Calculations on orthorhombic Sc5Co4Si6 [Immm, #71] with DFT-PBE yield a formation enthalpy of -0.8 eV/atom.